Simulation summary

r2SCAN predicts that a Ga atom (bonded to 4 O; 2.84 Å from the defect) at an O vacancy holding two H (charge 0; as two H on metals; the missing O was bonded to 2 In and 1 Ga; nearest metals Ga at 1.8 Å, In at 2.3 Å, Zn at 2.8 Å, In at 2.9 Å and Zn at 3.5 Å) in amorphous InGaZnO4 (cooled at 270 K/ps) (remark: such values missed their lab check; a learned potential made the glass; includes a lasting rearrangement of the glass) has a ⁷¹Ga quadrupole coupling constant (C_Q) of 17.1 MHz and an EFG asymmetry parameter η of 0.67.
harmonic transition-state theory on optB88-vdW//rev-vdW-DF2 gives H transfer from adsorbed cyclo[CH2CH2CH2CHCHCH] to the Cu(111) surface to form adsorbed chd (chd: 1,3-cyclohexadiene) (remark: the same calculation in rev-vdW-DF2 missed its lab check on barriers) a log10(k1/s⁻¹), forward step, T = 200 °C of 5.1, a log10(k1/s⁻¹), forward step, T = 300 °C of 6.6, a log10(k1/s⁻¹), forward step, T = 400 °C of 7.7 and a log10 of the reverse rate coefficient in s⁻¹ per surface site at 300 °C, for unit coverages of the reacting species of 7.3.
r2SCAN gives a Ga atom (with a share of the trapped electrons; neighbours O at 1.83, 1.87 and 1.89 Å; nearest metal In at 2.62 Å; 4.23 Å from the defect) at interstitial H (charge -1; as a hydroxyl; nearest metals In at 2.8 Å, In at 2.8 Å, In at 2.9 Å, In at 3.0 Å and In at 3.1 Å) in amorphous indium gallium zinc oxide with an atomic ratio of In:Ga:Zn = 2:1:1 (remark: a learned potential made the glass; it may ionize in a larger cell; metals trap two of the electrons, and in HSE06 such forms are almost never as stable as charge +1; includes a lasting rearrangement of the glass) a ns(defect) − ns(no defect) within the same atom's sphere of 0.08.
harmonic transition-state theory on RPBE//rev-vdW-DF2 gives the reaction RuH(PF3)3* → Ru(PF3)3* + H* on Ru/Si-terminated CsCl-type RuSi(110) a log10(k1/s⁻¹), forward step, T = 200 °C of 4.0, a log10(k1/s⁻¹), forward step, T = 300 °C of 5.7, a log10(k1/s⁻¹), forward step, T = 400 °C of 7.0 and a log10 of the reverse rate coefficient in s⁻¹ per surface site at 300 °C, for unit coverages of the reacting species of 5.8.
RPBE//rev-vdW-DF2 predicts that the decomposition of surface-bound CH3NHC to surface-bound CH2NHC and hydrogen adatom on Ir(111) has a forward barrier Ea,fwd, referenced to the adsorbed reactant of 1.18 eV.
HSE06-D3//r2SCAN+rVV10 gives acetylacetone (enol) adsorbed on amorphous SiO2 with 2.1 OSiMe3 and 2.1 OH per nm² (coverage 0.69 per nm², reacted: C6H11O2 (with CH3 from the surface, on Si)) (remark: not checked against measurements; one small patch, and a learned potential made the glass; the surface is metastable, as it has a lower form; other products may be lower) a reactive adsorption energy relative to the gas-phase molecule (negative = exothermic) of -1.12 eV.
ωB97M-V//ωB97X-D3(BJ) gives the gas-phase dissociation TeH(NMe2)⁺ → TeH⁺ + NMe2 (remark: not checked against measurements) a dissociation energy at 0 K of 3.15 eV.
r2SCAN+rVV10//rev-vdW-DF2 predicts that the decomposition of adsorbed AlCp(CH3CH(CH2)CH3)2 to adsorbed AlCp(CH3CH(CH2)CH3) and adsorbed CH3CH(CH2)CH3 on the Al/Ir-terminated (110) surface of IrAl (remark: this method puts whole depositions too far uphill) has a ΔE_rxn (species adsorbed separately) of -0.38 eV.
ωB97M-V/C-PCM//B3LYP-D4 predicts that the aqueous-phase reaction between H2O and GeH(SiH3)3 forming GeH(OH)(SiH3)2 and SiH4 (un-ionized molecules at 1 M in pure water, without explicit solvation) (remark: checked against only a few measurements) has a Gibbs free energy change for the reaction at 25 °C of 6.5 kJ/mol.
PBE0-D3(BJ)//ωB97X-D3(BJ) predicts that the gas-phase dissociative electron attachment e⁻ + Si2H5(NiPr2) → SiH3SiH2N(CH(CH3)2)CHCH3 + CH3⁻ (parent molecule: (diisopropylamino)disilane) (remark: not checked against measurements) has a reaction threshold energy from thermochemistry at 0 K of 3.32 eV.
optB88-vdW//rev-vdW-DF2 gives the reaction Al(C2H5)(EtCp)* → Al(EtCp)* + C2H5* on Al-terminated RuAl(100) (remark: this method puts whole depositions too far uphill) a ΔE_rxn (species adsorbed separately) of 0.33 eV.
r2SCAN on HSE06 geometries gives a substitutional Al atom complexed with a substitutional Ga atom in diamond cubic silicon (space group Fd-3m) (charge -1, spin 1/2, about C3v symmetry, nucleus: Si with 4 Si at 2.35 to 2.36 Å, 7.85 Å from the atom with the most spin, mean of 3 alike) (remark: the isotropic part lacks core polarization) an isotropic part of the ²⁹Si hyperfine tensor of -6.69 MHz and a b(²⁹Si) (A∥ = a + 2b) of -1.35 MHz.
rev-vdW-DF2//r2SCAN+rVV10 gives NH3 adsorbed on a full inhibitor layer of bis(dimethylamino)dimethylsilane (bound by SiMe2(NMe2)2 → SiC4H12N* + C2H6N*; 1.3 per nm²) on bare W(110) (1.48 nm² cell) (remark: r2SCAN+rVV10 missed its lab check on layers' densities and losses) an energy of molecular adsorption, with negative values meaning bound of -0.42 eV.
DD-r2SCAN gives Ge on the In site complexed with a F interstitial defect in bixbyite indium(III) oxide (most stable geometry for each charge state) (remark: not checked against measurements) a V_rel (q = 0) of -4.7 Å3, a min. slope of formation energy vs. (001) biaxial tensile strain across orientational variants of the defect, charge 0 of 38 meV/%, a largest (most positive or least negative) strain derivative of the formation energy among defect orientations, (001) biaxial tension, q = 0 of 73 meV/%, a dE_f/dε for uniaxial stress ∥ [110] (ε > 0 in tension, q = 0, min. over orientations) of -34 meV/% and a highest slope of formation energy vs. tensile strain among defect orientations, uniaxial stress along [110], charge 0 of 64 meV/%.
r2SCAN-D4//ωB97X-D3(BJ) gives the gas-phase dissociation SiMe(NHMe) → SiMe + NHMe (remark: not checked against measurements) a bond cleavage energy at 0 K of 4.08 eV.
RPBE + a Boltzmann size-effect model gives Cu2SrSi2 (space group I4/mmm) (Fuchs–Sondheimer p = 0, no grain-boundary scattering, averaged over orientations) (remark: not checked against measurements; its bulk resistivity comes from a calculation that missed its lab check) a square-wire resistivity at 295 K and 5 nm linewidth of 36.5 μΩ·cm, a square-wire resistivity at 295 K and 10 nm linewidth of 23.6 μΩ·cm, a square-wire resistivity at 295 K and 20 nm linewidth of 17.0 μΩ·cm and a square-wire resistivity at 295 K and 50 nm linewidth of 13.1 μΩ·cm.
RPBE//rev-vdW-DF2 gives CoF2 on Co(0001) (remark: the same calculation in rev-vdW-DF2 missed its lab check on binding energies) a harmonic-oscillator adsorption free energy at 10 Pa, 200 °C of -0.43 eV, a harmonic-oscillator adsorption free energy at 10 Pa, 300 °C of -0.17 eV and a harmonic-oscillator adsorption free energy at 10 Pa, 400 °C of 0.09 eV.
HSE06 on r2SCAN+rVV10 geometries predicts that h-BN-like layered hexagonal GaN (layers held flat) (0% biaxial strain relative to the wurtzite phase's (0001) plane) (remark: not checked against measurements) has a ΔE relative to the wurtzite film of 584.1 meV per formula unit.
r2SCAN + T-matrix and Boltzmann transport gives Ir on the Al site in alpha-aluminum oxide (space group R-3c) (defect charge q = 0, n_def = 1 × 10^20 cm^-3, orientation-averaged) (remark: this method missed its lab check) a κph at T = 200 K of 38.6 W/m·K, a κph at T = 400 K of 19.7 W/m·K and a κph at T = 600 K of 13.9 W/m·K.
ωB97M-V//ωB97X-D3(BJ) predicts that the gas-phase dissociation TiCpCl2⁺ → TiCl2 + Cp⁺ (remark: not checked against measurements; unsure, as CCSD(T) disagrees) has a dissociation energy at 0 K of 4.37 eV.
PBEsol ΔSCF on r2SCAN geometries predicts that a C interstitial defect in monoclinic hafnia (space group P21/c) (charge +2, atom: Hf with 7 O at 2.02 to 2.25 Å and 1 C at 2.62 Å, 2.6 Å from the defect) (remark: such values missed their lab check, which had only other elements; the frozen core may make Hf's shifts 10 to 20% too large) has a Hf 4f core-level binding energy shift from the defect-free crystal of 0.75 eV.
B2GP-PLYP-D3(BJ)//ωB97X-D3(BJ) gives the gas-phase electron-impact dissociative ionization LuI2 + e⁻ → I⁺ + LuI + 2e⁻ (remark: not checked against measurements; includes a large, rough spin-orbit shift) a reaction threshold energy from thermochemistry at 0 K of 13.27 eV.
PBEsol (partly with r2SCAN force constants) + T-matrix and Boltzmann transport gives Se on the C site in 4H-silicon carbide (space group P63mc) (4H, hexagonal carbon site, neutral charge state, defect density 1e20 cm⁻³) (remark: the same calculation in r2SCAN missed its lab check; from a small supercell, whose images affect the defect strongly) a mean phonon-defect scattering rate at 2 THz (mass perturbation only) of 0.56 ns⁻¹, a mean phonon-defect scattering rate at 3 THz (mass perturbation only) of 3.7 ns⁻¹, a mean phonon-defect scattering rate at 4 THz (mass perturbation only) of 19 ns⁻¹, a mean phonon-defect scattering rate at 6 THz (mass perturbation only) of 270 ns⁻¹, a mean phonon-defect scattering rate at 8 THz (mass perturbation only) of 85 ns⁻¹ and a mean phonon-defect scattering rate at 12 THz (mass perturbation only) of 69 ns⁻¹.
PBE0-D3(BJ)/SMD//B3LYP-D4 with 12 explicit outer waters gives the reaction [Cu(H2O)6]²⁺ + C7H5N2⁻ ⇌ [Cu(C7H6N2)(OH)(H2O)3]⁺ + 2 H2O in aqueous solution (ligand, in any protonation state: benzimidazole) (remark: the same calculation in ωB97M-V/SMD missed its lab check; the method's mean absolute error on like measurements is 2.2 log units) a log K for binding at 25 °C of 11.9.
HSE06 on r2SCAN geometries gives an O atom (bonded to 1 In, 1 Ga and 2 Zn; 2.78 Å from the defect) at an O vacancy (charge +2; the missing O was bonded to 1 In and 3 Zn; nearest metals In at 2.0 Å, Zn at 2.4 Å, Zn at 2.4 Å, Zn at 2.5 Å and Zn at 3.1 Å) in amorphous indium gallium zinc oxide with an atomic ratio of In:Ga:Zn = 1:1:4 (remark: such values missed their lab check; a learned potential made the glass) an oxygen-17 quadrupolar coupling C_Q of 3.64 MHz.
RPBE gives off-center C on the Al site in Al3Ni2 (space group P-3m1) (Al 2d site) (remark: not checked against measurements) a formation energy relative to the most stable C site in the extreme Ni-rich limit, where a native defect has zero formation energy of 1.25 eV, a formation energy relative to the most stable C site in the extreme Al-rich limit, where a native defect has zero formation energy of 2.42 eV and a formation energy relative to the most stable C site, at the midpoint of the chemical potential range of 1.67 eV.
transition-state theory on PBE0-D3(BJ) predicts that the gas-phase reaction Al(iPr-amd)3 + H2O → Al(OH)(iPr-amd)2 + HiPr-amd (iPr-amd: N,N'-diisopropylacetamidinato) (remark: not checked against measurements; the barrier from the reactants' complex may be much higher) has a log10 k_eff (s⁻¹) per molecule at 100 Pa co-reactant pressure and 200 °C of -3.5, a log10 k_eff (s⁻¹) per molecule at 100 Pa co-reactant pressure and 300 °C of -2.6 and a log10 k_eff (s⁻¹) per molecule at 100 Pa co-reactant pressure and 400 °C of -1.9.
ωB97X-D3(BJ) predicts that gaseous SnHCl3 has an electric dipole magnitude of 2.09 D.
r2SCAN+rVV10 gives a free-standing (011) film of 8 cation layers cut from monoclinic (P21/c) ZrO2 (with 1 × (3 O replaced by 2 N) on each face per 38 Å² cell) (remark: not checked against measurements) an interlayer separation Δz between cation planes 1 and 2 (plane 1 at the surface, two-face average) of 1.369 Å, an interlayer separation Δz between cation planes 2 and 3 (plane 1 at the surface, two-face average) of 2.183 Å, an interlayer separation Δz between cation planes 3 and 4 (plane 1 at the surface, two-face average) of 1.551 Å and an interlayer separation Δz between cation planes 4 and 5 (plane 1 at the surface, two-face average) of 2.155 Å.
HSE06 on r2SCAN geometries predicts that a knocked-on silicon atom in silicon nitride (Si3N4) (structure: β-Si3N4, coordination: 4 N, cell: 182 atoms, temperature: 0 K, knock-on direction: approx. 3° off one of its bond axes heading away from that neighbor, angle from direction to a bonded neighbor: 68°, angle to c axis: 87°, impact parameter: 1.4 Å to N 4.8 Å ahead, recoil energy: 39.1 eV, one trajectory) (remark: not checked against measurements) has an excess potential energy ΔE_pot over the pristine lattice at the trajectory's highest-energy snapshot of 31.68 eV.
RPBE//r2SCAN+rVV10 predicts that the etch step *MoOF2 + *F → MoOF3(g) (the Mo is an adatom, and takes F from the terrace) on Mo(110) with 0.9×10¹⁴ F/cm² on its terrace (surface area of 1.12 nm² per cell) (remark: not checked against measurements; a structure isn't fully relaxed) has a transition-state energy relative to the adsorbed products of 0.14 eV.
LAK on r2SCAN geometries gives a Zn atom (bonded to 4 O; 2.40 Å from the defect) at interstitial H (charge -1; as a hydroxyl; nearest metals Zn at 2.4 Å, Zn at 2.4 Å, Zn at 2.6 Å, Zn at 2.8 Å and Zn at 2.9 Å) in amorphous indium zinc oxide with an atomic In:Zn ratio of 1:5 (remark: such values missed their lab check; a learned potential made the glass; it may ionize in a larger cell; metals trap two of the electrons, and in HSE06 such forms are almost never as stable as charge +1; includes a lasting rearrangement of the glass) a C_Q(⁶⁷Zn) of 21.3 MHz.